Calculated properties

1. an O vacancy with added S near the interface of amorphous HfO2 on amorphous InGaZnO4, 0.0 Å into the amorphous HfO2 from interface 1: HSE06 hybrid DFT (remark: one site in one model; the passivant doesn't stay bonded at the defect; this method missed its lab check) isotropic HFCC (33S) of the atom with the largest spin population, charge state +5 21.7 MHz